[r²SCAN+rVV10] CsCeSeS in P-6m2, #187: magnetization = 0.088 T